Relaxed structures from a DFT study of SiMe3(NMe2) adsorbed on hydroxylated α-Al2O3(0001), with 5.1 terminal OH and 5.1 bridging OH per nm²

They can include metastable forms and reference structures, such as a clean host or a free molecule. Learned potentials proposed many of the starting structures, and made any amorphous part.

A slab (Al56C5H43NO98Si), relaxed in r2SCAN+rVV10 with the first 56 atoms held:
204
Lattice="12.5758 0 0 -6.2879 10.891 0 0 0 33" pbc="T T F"
H 12.078 0.426 5.001
H 7.579 1.984 5.002
H 3.086 3.545 5.004
H -1.402 5.098 5.001
H 6.686 6.653 5.001
H 2.189 8.203 5
H -2.3 9.76 5
O 7.993 1.371 5.608
O 3.509 2.935 5.607
O -0.982 4.489 5.608
O 7.103 6.043 5.608
O 2.608 7.595 5.608
O -1.886 9.149 5.608
O 6.199 10.703 5.608
H 1.772 1.181 7.071
H 9.855 2.739 7.071
H 5.361 4.297 7.069
H 0.868 5.855 7.068
H -3.622 7.409 7.069
H 4.464 8.963 7.069
H -0.028 10.52 7.068
Al 7.934 1.521 7.303
Al 3.443 3.078 7.303
Al -1.048 4.633 7.303
Al 7.036 6.189 7.303
Al 2.545 7.744 7.303
Al -1.947 9.3 7.302
Al 6.138 10.855 7.303
O 1.209 1.086 7.858
O 9.293 2.642 7.858
O 4.803 4.198 7.859
O 0.311 5.755 7.858
O -4.18 7.31 7.858
O 3.904 8.866 7.857
O -0.588 10.422 7.856
O 10.981 0.625 8.012
O 3.784 1.529 8.037
O 6.489 2.181 8.012
O -0.707 3.085 8.038
O 1.997 3.737 8.011
O 7.378 4.64 8.038
O -2.493 5.293 8.012
O 2.887 6.196 8.038
O 5.591 6.848 8.012
O -1.605 7.752 8.038
O 1.1 8.405 8.012
O 6.479 9.307 8.038
O -3.392 9.96 8.012
O 1.988 10.864 8.038
Al 5.336 1.127 8.858
Al 0.845 2.683 8.858
Al 8.929 4.239 8.858
Al 4.438 5.795 8.858
Al -0.054 7.351 8.858
Al -4.545 8.906 8.858
Al 3.539 10.462 8.858
Al 2.732 0.519 9.202
Al 10.816 2.079 9.203
Al 6.326 3.634 9.204
Al 1.83 5.188 9.201
Al -2.658 6.743 9.204
Al 5.429 8.299 9.204
Al 0.934 9.857 9.201
O 4.306 0.081 10.099
O 6.749 0.553 10.133
O 9.607 0.963 10.144
O -0.19 1.635 10.099
O 2.254 2.102 10.127
O 5.115 2.521 10.143
O 7.895 3.192 10.104
O 10.337 3.657 10.127
O 0.622 4.069 10.134
O 3.406 4.747 10.099
O 5.847 5.218 10.132
O 8.706 5.631 10.14
O -1.088 6.304 10.094
O 1.357 6.776 10.119
O 4.218 7.19 10.139
O 6.999 7.855 10.107
O -3.14 8.325 10.125
O -0.274 8.749 10.134
O 2.506 9.42 10.1
O 4.948 9.884 10.129
O -4.766 10.299 10.136
Al 12.564 0.003 10.945
Al 2.675 7.785 10.943
Al 8.072 1.564 10.961
Al 3.572 3.115 10.951
Al -0.916 4.673 10.96
Al 7.177 6.225 10.968
Al -1.814 9.334 10.951
Al 5.408 1.035 11.459
Al 0.904 2.593 11.459
Al 8.999 4.147 11.47
Al 4.51 5.699 11.457
Al 0.006 7.253 11.458
Al -4.468 8.792 11.47
Al 3.605 10.375 11.46
O 8.359 0.082 12.293
O 11.215 0.491 12.297
O 1.086 0.961 12.313
O 3.873 1.633 12.283
O 6.727 2.052 12.302
O 9.175 2.51 12.324
O -0.627 3.187 12.29
O 2.238 3.595 12.283
O 4.685 4.069 12.329
O 7.451 4.747 12.277
O -2.267 5.142 12.285
O 0.209 5.607 12.265
O 2.975 6.299 12.27
O 5.827 6.712 12.298
O -1.528 7.872 12.259
O 1.334 8.271 12.283
O 3.78 8.742 12.318
O 6.562 9.406 12.272
O -3.159 9.826 12.279
O -0.706 10.305 12.323
O 8.286 7.17 12.352
Al 2.656 0.515 13.209
Al 10.742 2.091 13.231
Al 6.263 3.642 13.217
Al 1.748 5.184 13.195
Al 5.354 8.296 13.201
Al 0.856 9.861 13.22
Al -2.689 6.708 13.305
Al 2.736 7.692 13.533
Al -1.749 9.237 13.537
Al -6.241 10.808 13.534
Al 8.14 1.501 13.567
Al 3.654 3.021 13.55
Al -0.866 4.623 13.565
Al 7.251 6.127 13.572
O 6.991 0.442 14.436
O 9.684 1.062 14.416
O 2.496 1.979 14.414
O 5.211 2.626 14.418
O -1.992 3.518 14.45
O 0.699 4.188 14.381
O 6.064 5.096 14.434
O 8.746 5.697 14.444
O -1.216 6.214 14.398
O 1.6 6.64 14.393
O 4.29 7.31 14.391
O -2.904 8.215 14.425
O -0.198 8.861 14.395
O 5.195 9.75 14.407
O -4.701 10.414 14.373
O -0.314 1.508 14.543
O 3.266 4.611 14.527
O 2.359 9.285 14.538
O -2.14 10.843 14.504
O 7.819 3.133 14.552
O 6.873 7.742 14.567
Al 0.08 7.24 15.03
Al 5.5 1.042 15.101
Al 1.037 2.635 15.09
Al 4.592 5.742 15.085
Al -4.35 8.876 15.106
Al 3.728 10.374 15.081
H 7.152 3.04 15.247
H 11.707 1.406 15.33
Al 9.241 4.236 15.32
H 2.712 4.521 15.319
H 6.285 7.66 15.332
H 1.789 9.16 15.314
H -2.667 10.749 15.316
H -1.85 5.944 15.632
O -2.297 5.439 16.43
H 7.957 1.617 16.52
O 5.242 0.965 16.798
O 0.907 2.733 16.801
O 4.409 5.689 16.795
O 0.077 7.224 16.765
O -4.402 9.054 16.812
O 3.641 10.373 16.8
H 7.896 6.365 16.926
H 10.179 1.721 16.952
H -1.542 5.197 16.979
H 6.824 2.858 17.151
N 8.898 3.383 17.22
H 0.785 6.758 17.21
H 5.498 0.189 17.297
C 7.799 2.381 17.28
H 4.035 6.425 17.277
H 4.282 9.889 17.32
H 1.431 2.159 17.36
H -1.527 3.211 17.366
H -3.882 8.482 17.374
C 10.149 2.629 17.55
H 6.469 5.521 17.558
C 7.453 5.918 17.817
H 7.781 1.868 18.242
H 7.288 6.722 18.542
H 10.14 2.316 18.6
Si 8.561 4.636 18.55
H -2.09 6.229 18.796
C -2.452 5.336 19.307
H -1.632 4.616 19.359
H 6.684 3.39 19.662
C 7.671 3.758 19.942
H -2.685 5.614 20.338
H 8.241 2.927 20.364
H 7.533 4.489 20.745

A slab (Al56C5H43NO98Si), relaxed in r2SCAN+rVV10 with the first 56 atoms held:
204
Lattice="12.5758 0 0 -6.2879 10.891 0 0 0 33" pbc="T T F"
H 12.078 0.426 5.001
H 7.579 1.984 5.002
H 3.086 3.545 5.004
H -1.402 5.098 5.001
H 6.686 6.653 5.001
H 2.189 8.203 5
H -2.3 9.76 5
O 7.993 1.371 5.608
O 3.509 2.935 5.607
O -0.982 4.489 5.608
O 7.103 6.043 5.608
O 2.608 7.595 5.608
O -1.886 9.149 5.608
O 6.199 10.703 5.608
H 1.772 1.181 7.071
H 9.855 2.739 7.071
H 5.361 4.297 7.069
H 0.868 5.855 7.068
H -3.622 7.409 7.069
H 4.464 8.963 7.069
H -0.028 10.52 7.068
Al 7.934 1.521 7.303
Al 3.443 3.078 7.303
Al -1.048 4.633 7.303
Al 7.036 6.189 7.303
Al 2.545 7.744 7.303
Al -1.947 9.3 7.302
Al 6.138 10.855 7.303
O 1.209 1.086 7.858
O 9.293 2.642 7.858
O 4.803 4.198 7.859
O 0.311 5.755 7.858
O -4.18 7.31 7.858
O 3.904 8.866 7.857
O -0.588 10.422 7.856
O 10.981 0.625 8.012
O 3.784 1.529 8.037
O 6.489 2.181 8.012
O -0.707 3.085 8.038
O 1.997 3.737 8.011
O 7.378 4.64 8.038
O -2.493 5.293 8.012
O 2.887 6.196 8.038
O 5.591 6.848 8.012
O -1.605 7.752 8.038
O 1.1 8.405 8.012
O 6.479 9.307 8.038
O -3.392 9.96 8.012
O 1.988 10.864 8.038
Al 5.336 1.127 8.858
Al 0.845 2.683 8.858
Al 8.929 4.239 8.858
Al 4.438 5.795 8.858
Al -0.054 7.351 8.858
Al -4.545 8.906 8.858
Al 3.539 10.462 8.858
Al 2.732 0.519 9.202
Al 10.816 2.079 9.203
Al 6.326 3.634 9.204
Al 1.83 5.189 9.2
Al -2.659 6.743 9.204
Al 5.43 8.299 9.204
Al 0.934 9.857 9.201
O 4.306 0.081 10.099
O 6.749 0.553 10.134
O 9.606 0.963 10.144
O -0.19 1.635 10.098
O 2.254 2.101 10.126
O 5.116 2.521 10.143
O 7.895 3.192 10.105
O 10.337 3.657 10.126
O 0.621 4.069 10.133
O 3.407 4.747 10.098
O 5.848 5.218 10.133
O 8.706 5.631 10.141
O -1.088 6.305 10.093
O 1.357 6.776 10.118
O 4.219 7.19 10.139
O 6.999 7.855 10.108
O -3.14 8.325 10.125
O -0.274 8.749 10.134
O 2.507 9.42 10.1
O 4.948 9.884 10.129
O -4.766 10.299 10.136
Al 12.564 0.003 10.945
Al 3.572 3.115 10.948
Al 2.675 7.785 10.943
Al 8.072 1.564 10.962
Al -0.917 4.673 10.957
Al 7.178 6.226 10.971
Al -1.814 9.334 10.951
Al 5.409 1.035 11.46
Al 0.903 2.592 11.457
Al 8.997 4.147 11.47
Al 4.512 5.7 11.457
Al 0.006 7.254 11.457
Al -4.468 8.792 11.471
Al 3.605 10.374 11.461
O 8.359 0.083 12.295
O 11.214 0.491 12.297
O 1.085 0.96 12.311
O 3.874 1.632 12.283
O 6.726 2.053 12.305
O 9.175 2.51 12.325
O -0.627 3.187 12.289
O 2.237 3.594 12.278
O 4.684 4.07 12.329
O 7.45 4.748 12.28
O -2.267 5.141 12.283
O 0.208 5.607 12.261
O 2.976 6.3 12.265
O 5.828 6.713 12.302
O -1.527 7.872 12.257
O 1.334 8.271 12.28
O 3.78 8.741 12.319
O 6.561 9.405 12.273
O -3.158 9.827 12.279
O -0.705 10.305 12.326
O 8.285 7.17 12.354
Al 2.655 0.514 13.206
Al 10.743 2.091 13.23
Al 6.262 3.645 13.219
Al 1.748 5.186 13.181
Al 5.353 8.296 13.204
Al 0.858 9.859 13.221
Al -2.689 6.708 13.302
Al 3.65 3.022 13.547
Al 2.739 7.69 13.535
Al -1.746 9.235 13.539
Al 6.333 10.806 13.534
Al 8.14 1.501 13.569
Al -0.864 4.623 13.563
Al 7.25 6.129 13.579
O 6.989 0.443 14.44
O 9.685 1.065 14.417
O 2.496 1.976 14.409
O 5.207 2.632 14.419
O -1.987 3.517 14.448
O 0.703 4.187 14.378
O 6.06 5.099 14.438
O 8.748 5.696 14.446
O -1.216 6.215 14.391
O 1.599 6.637 14.384
O 4.294 7.306 14.395
O -2.903 8.212 14.421
O -0.195 8.857 14.397
O 5.192 9.75 14.408
O -4.701 10.414 14.37
O -0.312 1.506 14.545
O 3.256 4.615 14.517
O 2.36 9.284 14.532
O -2.138 10.84 14.512
O 7.821 3.134 14.555
O 6.878 7.745 14.583
Al 0.083 7.233 15.031
Al 5.497 1.047 15.099
Al 1.039 2.634 15.087
Al 4.581 5.737 15.094
Al -4.342 8.881 15.109
Al 3.725 10.376 15.085
H 11.706 1.403 15.331
H 7.157 3.037 15.251
Al 9.251 4.236 15.32
H 2.651 4.564 15.276
H 6.274 7.673 15.337
H 1.789 9.166 15.308
H -2.671 10.743 15.32
H -1.853 5.95 15.623
O -2.282 5.444 16.428
H 8 1.607 16.527
O 5.239 1.015 16.8
O 0.935 2.736 16.801
O 4.33 5.799 16.794
O 0.067 7.165 16.765
O -4.332 9.102 16.81
O 3.617 10.409 16.799
H 7.999 6.43 16.916
H 10.218 1.738 16.972
H -1.51 5.234 16.967
H 6.853 2.836 17.148
N 8.918 3.389 17.219
H 0.863 6.858 17.2
H 5.474 0.245 17.319
H 1.389 2.09 17.344
C 7.833 2.373 17.282
H 4.055 9.742 17.329
H -1.505 3.243 17.373
H 4.333 5.024 17.355
H 6.539 5.557 17.394
H -3.806 8.533 17.37
C 10.178 2.652 17.56
C 7.492 5.951 17.753
H 7.821 1.866 18.248
Si 8.564 4.659 18.527
H 7.248 6.726 18.486
H 10.167 2.348 18.612
H -2.074 6.23 18.799
C -2.466 5.354 19.317
H -1.66 4.624 19.408
H 6.653 3.421 19.605
C 7.629 3.804 19.905
H -2.727 5.657 20.335
H 8.191 2.984 20.358
H 7.463 4.548 20.689

A slab (Al56C5H43NO98Si), relaxed in r2SCAN+rVV10 with the first 56 atoms held:
204
Lattice="12.5758 0 0 -6.2879 10.891 0 0 0 33" pbc="T T F"
H 12.078 0.426 5.001
H 7.579 1.984 5.002
H 3.086 3.545 5.004
H -1.402 5.098 5.001
H 6.686 6.653 5.001
H 2.189 8.203 5
H -2.3 9.76 5
O 7.993 1.371 5.608
O 3.509 2.935 5.607
O -0.982 4.489 5.608
O 7.103 6.043 5.608
O 2.608 7.595 5.608
O -1.886 9.149 5.608
O 6.199 10.703 5.608
H 1.772 1.181 7.071
H 9.855 2.739 7.071
H 5.361 4.297 7.069
H 0.868 5.855 7.068
H -3.622 7.409 7.069
H 4.464 8.963 7.069
H -0.028 10.52 7.068
Al 7.934 1.521 7.303
Al 3.443 3.078 7.303
Al -1.048 4.633 7.303
Al 7.036 6.189 7.303
Al 2.545 7.744 7.303
Al -1.947 9.3 7.302
Al 6.138 10.855 7.303
O 1.209 1.086 7.858
O 9.293 2.642 7.858
O 4.803 4.198 7.859
O 0.311 5.755 7.858
O -4.18 7.31 7.858
O 3.904 8.866 7.857
O -0.588 10.422 7.856
O 10.981 0.625 8.012
O 3.784 1.529 8.037
O 6.489 2.181 8.012
O -0.707 3.085 8.038
O 1.997 3.737 8.011
O 7.378 4.64 8.038
O -2.493 5.293 8.012
O 2.887 6.196 8.038
O 5.591 6.848 8.012
O -1.605 7.752 8.038
O 1.1 8.405 8.012
O 6.479 9.307 8.038
O -3.392 9.96 8.012
O 1.988 10.864 8.038
Al 5.336 1.127 8.858
Al 0.845 2.683 8.858
Al 8.929 4.239 8.858
Al 4.438 5.795 8.858
Al -0.054 7.351 8.858
Al -4.545 8.906 8.858
Al 3.539 10.462 8.858
Al 2.732 0.52 9.203
Al 10.817 2.076 9.203
Al 6.325 3.632 9.203
Al 1.834 5.188 9.202
Al -2.658 6.744 9.202
Al 5.427 8.3 9.203
Al 0.936 9.856 9.203
O 4.304 0.079 10.099
O 6.746 0.548 10.129
O 9.608 0.964 10.141
O -0.186 1.634 10.098
O 2.255 2.103 10.128
O 5.116 2.519 10.141
O 7.897 3.191 10.098
O 10.338 3.66 10.127
O 0.625 4.076 10.138
O 3.407 4.747 10.097
O 5.848 5.215 10.129
O 8.708 5.632 10.14
O -1.086 6.304 10.096
O 1.356 6.773 10.127
O 4.218 7.188 10.14
O 6.999 7.859 10.099
O -3.135 8.328 10.13
O -0.274 8.744 10.14
O 2.508 9.415 10.098
O 4.95 9.883 10.129
O -4.765 10.298 10.142
Al 12.561 0.004 10.957
Al 8.069 1.56 10.955
Al 3.578 3.116 10.955
Al -0.913 4.673 10.951
Al 7.171 6.228 10.954
Al 2.679 7.783 10.953
Al -1.812 9.34 10.956
Al 5.405 1.032 11.463
Al 0.915 2.587 11.462
Al 8.999 4.142 11.461
Al 4.508 5.697 11.461
Al 0.015 7.256 11.46
Al -4.475 8.81 11.463
Al 3.609 10.366 11.462
O 8.359 0.071 12.277
O 11.221 0.486 12.29
O 1.086 0.954 12.321
O 3.867 1.626 12.279
O 6.729 2.044 12.291
O 9.171 2.511 12.319
O -0.627 3.182 12.268
O 2.241 3.6 12.283
O 4.68 4.068 12.321
O 7.46 4.737 12.277
O -2.255 5.156 12.287
O 0.187 5.627 12.311
O 2.969 6.294 12.274
O 5.831 6.71 12.288
O 8.274 7.179 12.321
O -1.523 7.851 12.277
O 1.339 8.268 12.287
O 3.783 8.735 12.32
O 6.563 9.406 12.281
O -3.153 9.824 12.293
O -0.71 10.292 12.322
Al 2.657 0.519 13.223
Al 10.745 2.071 13.216
Al 6.25 3.626 13.221
Al 1.758 5.183 13.212
Al -2.73 6.736 13.221
Al 5.354 8.293 13.221
Al 0.862 9.849 13.22
Al -0.843 4.576 13.547
Al 8.14 1.466 13.554
Al 3.644 3.022 13.557
Al 7.24 6.129 13.552
Al 2.749 7.688 13.551
Al -1.743 9.245 13.555
Al -6.233 10.802 13.559
O 6.988 0.413 14.407
O 9.69 1.06 14.381
O 2.489 1.971 14.407
O 5.196 2.615 14.383
O -1.995 3.524 14.401
O 0.709 4.172 14.353
O 6.086 5.079 14.407
O 8.789 5.725 14.384
O 1.596 6.637 14.402
O 4.297 7.281 14.381
O -2.894 8.191 14.408
O -0.193 8.838 14.383
O 5.191 9.748 14.412
O -4.683 10.393 14.391
O -0.308 1.507 14.56
O 7.775 3.059 14.568
O 3.28 4.614 14.569
O -1.211 6.169 14.559
O 6.869 7.723 14.556
O 2.381 9.282 14.558
O -2.108 10.841 14.569
Al 5.543 1.07 15.118
Al 1.046 2.64 15.13
Al 9.139 4.179 15.122
Al 4.639 5.735 15.118
Al 0.149 7.289 15.114
Al -4.345 8.839 15.111
Al 3.74 10.403 15.113
H 11.702 1.42 15.345
H 7.223 2.951 15.36
H 2.721 4.504 15.358
H -1.757 6.058 15.355
H 6.321 7.617 15.352
H 1.831 9.178 15.352
H -2.672 10.748 15.354
O 5.507 1.21 16.817
O 0.96 2.88 16.79
O 9.098 4.315 16.819
O 4.597 5.884 16.816
O 0.087 7.417 16.813
O -4.424 8.924 16.814
O 3.655 10.531 16.81
H 5.965 0.6 17.395
H 9.559 3.717 17.409
H 5.041 5.274 17.404
H 0.512 6.785 17.392
H -4.016 8.263 17.374
H 4.098 9.929 17.408
H 1.141 2.325 17.582
H 11.054 1.93 17.942
H 6.203 10.056 18.197
H 3.346 1.192 18.398
H -4.06 10.721 18.502
C 2.57 0.728 19.016
C 11.15 2.165 19.005
H -1.197 3.229 19.102
H 2.67 3.385 19.1
N 1.465 1.665 19.201
C 5.989 10.208 19.258
H 10.185 1.974 19.481
H 4.965 9.885 19.467
Si -0.095 1.097 19.774
C 1.932 2.928 19.767
H 6.656 9.545 19.815
H 1.102 3.63 19.869
H 3.037 0.435 19.97
H 2.397 2.795 20.754
C -0.201 1.226 21.639
H 11.425 0.826 22.003
H -0.131 2.261 21.981
H 0.601 0.662 22.123

A slab (Al56C5H43NO98Si), relaxed in r2SCAN+rVV10 with the first 56 atoms held:
204
Lattice="12.5758 0 0 -6.2879 10.891 0 0 0 33" pbc="T T F"
H 12.078 0.426 5.001
H 7.579 1.984 5.002
H 3.086 3.545 5.004
H -1.402 5.098 5.001
H 6.686 6.653 5.001
H 2.189 8.203 5
H -2.3 9.76 5
O 7.993 1.371 5.608
O 3.509 2.935 5.607
O -0.982 4.489 5.608
O 7.103 6.043 5.608
O 2.608 7.595 5.608
O -1.886 9.149 5.608
O 6.199 10.703 5.608
H 1.772 1.181 7.071
H 9.855 2.739 7.071
H 5.361 4.297 7.069
H 0.868 5.855 7.068
H -3.622 7.409 7.069
H 4.464 8.963 7.069
H -0.028 10.52 7.068
Al 7.934 1.521 7.303
Al 3.443 3.078 7.303
Al -1.048 4.633 7.303
Al 7.036 6.189 7.303
Al 2.545 7.744 7.303
Al -1.947 9.3 7.302
Al 6.138 10.855 7.303
O 1.209 1.086 7.858
O 9.293 2.642 7.858
O 4.803 4.198 7.859
O 0.311 5.755 7.858
O -4.18 7.31 7.858
O 3.904 8.866 7.857
O -0.588 10.422 7.856
O 10.981 0.625 8.012
O 3.784 1.529 8.037
O 6.489 2.181 8.012
O -0.707 3.085 8.038
O 1.997 3.737 8.011
O 7.378 4.64 8.038
O -2.493 5.293 8.012
O 2.887 6.196 8.038
O 5.591 6.848 8.012
O -1.605 7.752 8.038
O 1.1 8.405 8.012
O 6.479 9.307 8.038
O -3.392 9.96 8.012
O 1.988 10.864 8.038
Al 5.336 1.127 8.858
Al 0.845 2.683 8.858
Al 8.929 4.239 8.858
Al 4.438 5.795 8.858
Al -0.054 7.351 8.858
Al -4.545 8.906 8.858
Al 3.539 10.462 8.858
Al 2.732 0.52 9.202
Al 10.816 2.077 9.203
Al 6.325 3.632 9.203
Al 1.834 5.189 9.202
Al -2.657 6.744 9.203
Al 5.427 8.3 9.202
Al 0.936 9.856 9.203
O 4.305 0.079 10.098
O 6.746 0.549 10.129
O 9.607 0.965 10.141
O -0.187 1.635 10.097
O 2.254 2.104 10.127
O 5.116 2.519 10.141
O 7.897 3.192 10.1
O 10.338 3.66 10.129
O 0.624 4.076 10.139
O 3.406 4.747 10.097
O 5.848 5.215 10.128
O 8.709 5.631 10.142
O -1.086 6.303 10.099
O 1.355 6.772 10.128
O 4.218 7.188 10.139
O 7 7.859 10.097
O -3.135 8.327 10.129
O -0.274 8.744 10.14
O 2.507 9.415 10.097
O 4.949 9.884 10.127
O -4.765 10.299 10.139
Al 12.561 0.005 10.952
Al 8.069 1.561 10.956
Al 3.577 3.116 10.954
Al -0.913 4.672 10.955
Al 7.17 6.228 10.954
Al 2.679 7.783 10.954
Al -1.811 9.34 10.954
Al 5.406 1.032 11.463
Al 0.914 2.587 11.461
Al 8.998 4.143 11.463
Al 4.506 5.698 11.461
Al 0.017 7.253 11.463
Al -4.474 8.81 11.461
Al 3.607 10.368 11.46
O 8.358 0.072 12.278
O 11.22 0.488 12.287
O 1.087 0.957 12.317
O 3.868 1.626 12.277
O 6.729 2.045 12.292
O 9.171 2.512 12.323
O -0.625 3.183 12.275
O 2.237 3.597 12.285
O 4.681 4.067 12.319
O 7.46 4.738 12.282
O -2.255 5.156 12.291
O 0.19 5.622 12.321
O 2.968 6.295 12.273
O 5.833 6.711 12.283
O 8.273 7.18 12.321
O -1.522 7.85 12.278
O 1.339 8.268 12.289
O 3.781 8.738 12.315
O 6.562 9.407 12.271
O -3.152 9.823 12.288
O -0.709 10.292 12.321
Al 2.658 0.516 13.218
Al 10.743 2.069 13.22
Al 6.249 3.63 13.225
Al 1.764 5.179 13.227
Al -2.732 6.739 13.222
Al 5.352 8.295 13.207
Al 0.862 9.849 13.222
Al -6.235 10.801 13.549
Al 8.138 1.465 13.556
Al 3.646 3.022 13.553
Al -0.843 4.577 13.552
Al 7.236 6.135 13.555
Al 2.753 7.688 13.553
Al -1.743 9.245 13.553
O 6.985 0.413 14.409
O 9.688 1.058 14.384
O 2.494 1.97 14.408
O 5.196 2.616 14.386
O -1.997 3.524 14.405
O 0.701 4.17 14.384
O 6.086 5.087 14.416
O 8.786 5.73 14.387
O 1.597 6.639 14.404
O 4.308 7.283 14.366
O -2.897 8.194 14.409
O -0.194 8.84 14.383
O 5.191 9.747 14.403
O -4.685 10.398 14.377
O 3.271 4.617 14.534
O -0.314 1.504 14.556
O 7.771 3.062 14.569
O -1.211 6.172 14.564
O 6.876 7.734 14.556
O 2.385 9.282 14.564
O -2.111 10.839 14.56
Al 5.537 1.066 15.116
Al 1.047 2.625 15.118
Al 9.134 4.18 15.112
Al 4.627 5.734 15.125
Al 0.152 7.292 15.117
Al -4.344 8.853 15.114
Al 3.747 10.401 15.121
H 6.288 7.654 15.325
H 11.716 1.397 15.353
H 7.209 2.964 15.356
H 2.767 4.514 15.36
H -1.761 6.067 15.358
H 1.837 9.171 15.358
H -2.663 10.736 15.353
O 5.468 1.173 16.817
O 0.957 2.732 16.816
O 9.108 4.306 16.815
O 4.375 5.79 16.783
O 0.098 7.425 16.815
O -4.411 9.008 16.809
O 3.696 10.532 16.818
H 5.899 0.539 17.39
H 1.387 2.108 17.4
H 9.601 3.703 17.372
H 0.558 6.814 17.39
H -4.009 8.384 17.413
H 4.132 9.919 17.411
H 4.887 5.559 17.59
H 5.53 8.089 17.87
H 8.185 6.363 18.168
H 5.72 3.25 18.424
H 7.217 4.179 18.523
C 6.281 3.964 19.038
C 5.388 8.113 18.953
H 3.633 4.223 19.125
N 5.499 5.187 19.208
C 8.063 6.62 19.223
H 4.313 8.087 19.153
H 5.786 9.058 19.33
H -4.053 7.594 19.416
Si 6.273 6.667 19.747
C 4.186 4.902 19.78
H 8.63 5.88 19.792
H 3.602 5.82 19.87
H 6.507 3.474 19.997
H 4.258 4.439 20.775
C 6.171 6.834 21.61
H 6.69 7.735 21.948
H 5.138 6.904 21.955
H 6.633 5.98 22.111

A slab (Al56H28O98), relaxed in r2SCAN+rVV10 with the first 56 atoms held:
182
Lattice="12.5758 0 0 -6.2879 10.891 0 0 0 29" pbc="T T F"
H 12.078 0.426 5.001
H 7.579 1.984 5.002
H 3.086 3.545 5.004
H -1.402 5.098 5.001
H 6.686 6.653 5.001
H 2.189 8.203 5
H -2.3 9.76 5
O 7.993 1.371 5.608
O 3.509 2.935 5.607
O -0.982 4.489 5.608
O 7.103 6.043 5.608
O 2.608 7.595 5.608
O -1.886 9.149 5.608
O 6.199 10.703 5.608
H 1.772 1.181 7.071
H 9.855 2.739 7.071
H 5.361 4.297 7.069
H 0.868 5.855 7.068
H -3.622 7.409 7.069
H 4.464 8.963 7.069
H -0.028 10.52 7.068
Al 7.934 1.521 7.303
Al 3.443 3.078 7.303
Al -1.048 4.633 7.303
Al 7.036 6.189 7.303
Al 2.545 7.744 7.303
Al -1.947 9.3 7.302
Al 6.138 10.855 7.303
O 1.209 1.086 7.858
O 9.293 2.642 7.858
O 4.803 4.198 7.859
O 0.311 5.755 7.858
O -4.18 7.31 7.858
O 3.904 8.866 7.857
O -0.588 10.422 7.856
O 10.981 0.625 8.012
O 3.784 1.529 8.037
O 6.489 2.181 8.012
O -0.707 3.085 8.038
O 1.997 3.737 8.011
O 7.378 4.64 8.038
O -2.493 5.293 8.012
O 2.887 6.196 8.038
O 5.591 6.848 8.012
O -1.605 7.752 8.038
O 1.1 8.405 8.012
O 6.479 9.307 8.038
O -3.392 9.96 8.012
O 1.988 10.864 8.038
Al 5.336 1.127 8.858
Al 0.845 2.683 8.858
Al 8.929 4.239 8.858
Al 4.438 5.795 8.858
Al -0.054 7.351 8.858
Al -4.545 8.906 8.858
Al 3.539 10.462 8.858
Al 2.735 0.517 9.206
Al 10.817 2.075 9.199
Al 6.327 3.633 9.204
Al 1.829 5.191 9.198
Al -2.659 6.745 9.202
Al 5.427 8.3 9.203
Al 0.934 9.858 9.205
O 4.309 0.082 10.107
O 6.749 0.557 10.145
O 9.608 0.963 10.147
O -0.183 1.628 10.092
O 2.26 2.102 10.13
O 7.894 3.188 10.109
O 10.333 3.65 10.113
O 0.626 4.069 10.124
O 3.402 4.752 10.098
O 5.846 5.218 10.131
O 8.701 5.631 10.13
O -1.088 6.306 10.089
O 1.358 6.782 10.12
O 4.212 7.189 10.145
O 6.998 7.859 10.1
O -3.137 8.329 10.128
O -0.273 8.752 10.137
O 2.504 9.42 10.104
O 4.946 9.878 10.126
O -4.763 10.297 10.14
O 5.118 2.522 10.151
Al -0.917 4.667 10.937
Al 6.274 10.888 10.945
Al 8.077 1.557 10.98
Al 3.573 3.12 10.954
Al 7.177 6.234 10.951
Al 2.669 7.791 10.959
Al -1.811 9.334 10.964
Al 5.41 1.034 11.474
Al 0.917 2.584 11.455
Al 8.996 4.14 11.451
Al 4.494 5.716 11.451
Al 0.007 7.253 11.458
Al -4.462 8.801 11.474
Al 3.6 10.366 11.464
O -2.277 5.13 12.248
O 0.221 5.6 12.242
O 8.359 0.087 12.298
O 11.226 0.477 12.276
O 1.096 0.955 12.321
O 3.875 1.636 12.298
O 6.738 2.069 12.33
O 9.171 2.516 12.339
O -0.618 3.177 12.25
O 2.241 3.593 12.291
O 4.658 4.084 12.31
O 7.458 4.738 12.279
O 2.958 6.301 12.287
O 5.823 6.713 12.289
O 8.287 7.173 12.332
O -1.519 7.884 12.262
O 1.326 8.269 12.298
O 3.769 8.736 12.324
O 6.564 9.399 12.278
O -3.15 9.835 12.293
O -0.697 10.307 12.35
Al 2.663 0.517 13.229
Al 10.766 2.059 13.186
Al 6.212 3.663 13.159
Al 1.745 5.19 13.201
Al 5.338 8.293 13.219
Al 0.866 9.857 13.242
Al -2.669 6.721 13.29
Al -0.838 4.614 13.515
Al 7.236 6.148 13.54
Al -6.229 10.789 13.541
Al 8.162 1.505 13.613
Al 3.641 3.029 13.565
Al 2.708 7.682 13.568
Al -1.733 9.251 13.568
O -1.279 6.129 14.337
O 7.005 0.435 14.445
O 9.719 1.046 14.387
O 2.497 1.985 14.444
O 5.228 2.649 14.383
O -1.937 3.477 14.377
O 0.714 4.176 14.357
O 6.088 5.073 14.391
O 8.732 5.771 14.43
O 1.544 6.647 14.443
O 4.274 7.286 14.388
O -2.897 8.227 14.423
O -0.193 8.823 14.444
O 5.191 9.745 14.409
O -4.686 10.405 14.392
O -0.305 1.488 14.519
O 6.853 7.735 14.55
O 2.367 9.29 14.549
O 3.284 4.63 14.566
O -2.1 10.868 14.558
O 7.965 3.099 14.821
Al -0.058 7.143 15.039
Al 5.549 1.099 15.126
Al 1.014 2.63 15.092
Al 9.324 4.31 15.074
Al 4.649 5.739 15.109
Al -4.355 8.85 15.111
Al 3.738 10.385 15.113
H 11.695 1.401 15.295
H 2.684 4.548 15.324
H 1.76 9.173 15.297
H 7.183 3.2 15.384
H 6.319 7.625 15.353
H -2.642 10.759 15.356
H -1.82 5.62 16.648
O -2.408 4.791 16.705
O -0.519 6.795 16.703
O 5.405 1.173 16.824
O 0.721 2.757 16.78
O 4.77 5.776 16.811
O -4.5 8.938 16.814
O 3.647 10.427 16.823
H -1.779 4.108 16.992
H 5.919 0.635 17.423
H 1.12 2.174 17.425
H 4.249 6.344 17.375
H -4.022 8.354 17.4
H 4.286 9.975 17.372
H -0.078 7.06 17.509
